{"formula": "monoclinic tungsten diphosphide", "case": "neutral copper interstitial defect (Cu_i), supercell of 36 atoms", "xc": "AM05", "remark": "doubtful: the average over energy may be far from the value at the Fermi level itself, and can even change the other way", "DOS within ~0.4 eV of EF [states/eV per atom]": 0.298}
{"formula": "Y6AsSb5", "sg": "C2/m, #12", "case": "neutral vacancy on the antimony sublattice (VSb) (site 1 of 3), supercell of 36 atoms", "xc": "PBEsol", "DOS within ~0.4 eV of EF [states/eV per atom]": 0.260}
{"formula": "LuCo3B2", "sg": "P6/mmm", "case": "neutral Co vacancy, 36-atom cell", "xc": "r2SCAN+rVV10", "DOS within ~0.4 eV of EF [states/eV per atom]": 0.506}
{"formula": "Hf2VC3", "sg": "I4/mmm, #139", "case": "phosphorus at the carbon position (P_C) (next to 2 Hf and 4 V), 1 of 15 replaced", "xc": "BLYP", "DOS within ~0.4 eV of EF [states/eV per atom]": 0.334}